DFT results

Crystal, Symmetry, Theory, Formation energy [eV/atom], expt.
CaMgHgCl6, P-31c, r2SCAN+rVV10, -1.9, -
Ba2Mg15Al2, R-3m, DFT (r2SCAN), -0.1, -
strontium sulphite, Pnma, DFT (r2SCAN), -2.4, SrSO3 (phase not stated): formation enthalpy = -1177 kJ/mol (298 K)
Y2PdZn3Al4, P-4m2, DFT (r2SCAN), -0.5, -
K2MoH7, C2/c, DFT (r2SCAN), -0.2, -
Ag2ThF6, Immm, DFT (r2SCAN), -3.0, -
Ge(SH)2S, Imm2, r2SCAN+rVV10, -0.3, -
Br, Cmce, r2SCAN+rVV10, 0.0, -